Ta2CrRh (space group Fm-3m) by r²SCAN → centre of the filled Rh d states -4.18 eV
Heusler Rh2MnGe (space group Fm-3m) by r²SCAN → centre of the filled Rh d states -3.31 eV